Formula  Symmetry  System  Functional  Remark  Theoretical band-gap energy [eV]  experiment
quaternary Heusler TiFeCoSn (110)  -  8.5 Å film  DFT-PBEsol  doubtful  0.00  -
orthorhombic Co$_{4}$PdNi  No. 38  -  PBEsol+DMFT  -  0.00  -
trigonal LuAgTe$_{2}$  No. 164  -  HSE12s  -  1.37  -
CaMgSb$_{2}$  -  thin (100)-oriented layer, about 9 Å thick ({100} on the underlying tetragonal axes), with Cd for the outermost Mg  DFT (LDA)  doubtful: the gap is so narrow that the bands may be crossed or inverted  0.03  -
AgSnZnMnSe4  C2  -  DFT-HSE06  -  0.00  -
tetragonal Mg$_{2}$TiAu$_{3}$ (110)  No. 123  8.9 Å film  vdW-DF-C09  -  0.00  -
triclinic ordered SbTeSe$_{0.5}$S$_{0.5}$  No. 2  -  HISS  doubtful: this method may have relaxed the cell to another structure than the given one  1.65  -
tetragonal Rb$_{2}$MgCl$_{2}$Br$_{2}$ (100)  No. 139  10.0 Å film  HSEsol  -  4.94  -
B5PAs2Sb2  Imm2  (010) surface, 3.5 Å film  DFT-PBEsol  -  0.00  -
InSbSeTe2  R-3m  -  HSEsol  -  0.60  -
NaBaSr3Ta3O12  R-3m  -  B3PW91  -  4.88  -
monoclinic CoNiInSb (100)  No. 4  19.4 Å film  DFT-HSE06  -  0.00  -
monoclinic K$_{2}$OsO$_{2}$F$_{4}$  No. 12  -  DFT-PBEsol  -  1.23  -
monoclinic ordered Cu$_{2}$MgSi$_{0.5}$Ge$_{0.5}$Se$_{1.5}$S$_{2.5}$  No. 8  -  DFT-HSE06  -  2.03  -
Au2Ag8In  C2/m  (110) surface, 7.9 Å film  AM05  -  0.00  -
Mg2MnI6  P-31m  sheet, 1 layer  DFT-r2SCAN  -  2.85  -
tetragonal Ir$_{8}$Co (100)  No. 139  4.0 Å film  DFT-PBEsol  -  0.00  -
CrMo2CN2  P-6m2  (11-20) surface, 4.2 Å film  DFT-HSE06  -  0.00  -
Ni2GaGe2  Pmmn  (100) surface, 4.0 Å film  HISS+SOC  -  0.00  -
Al2SiSe  I-42d  -  DFT-HSE06  -  1.80  -
rhombohedral ordered Sn$_{0.8}$Ge$_{0.2}$Te (11$\bar{2}$0)  No. 166  6.6 Å film  DFT-HSE06  doubtful: the cells may differ in a second way, such as a distortion that only some of them made, so their differences needn't come from the stated change  0.34  -
tetragonal GaSb (100)  No. 119  10.9 Å film  HSEsol  -  0.00  bulk GaSb (phase not stated): band gap 0.68 eV (300 K, thermal band gap)
monoclinic ordered Sn$_{0.5}$Si$_{2.5}$N$_{4}$  No. 6  -  CAM-B3LYP  -  7.87  -
trigonal Li$_{2}$ZrF$_{6}$ (10$\bar{1}$1)  -  12.6 Å film  HISS  -  9.81  -
hexagonal Ca$_{3}$IrAl$_{3}$Si$_{2}$ (10$\bar{1}$0)  No. 189  17.8 Å film  HISS+SOC  -  0.00  -
orthorhombic Nb$_{4}$Mo$_{3}$Fe  No. 47  -  DFT-r2SCAN  -  0.00  -
monoclinic CsHgBrI$_{2}$ (010)  No. 11  13.4 Å film  DFT (LDA)  -  2.19  -
Ag2SnFCl5  I4mm  -  DFT-HSE06  -  2.28  -
Nb7Ir6  R-3m  (10-11) surface, 4.5 Å film  DFT-HSE06  -  0.00  -
cubic Ti$_{6}$CSb$_{2}$ (101)  No. 225  9.6 Å film  DFT-HSE06  -  0.00  -
Ti2O3  -  (11-20) film, about 8 Å thick  v2-sregTM  -  0.00  -
Ti2TaFe  P4/mmm  (110) surface, 8.4 Å film  DFT-HSE06  -  0.00  -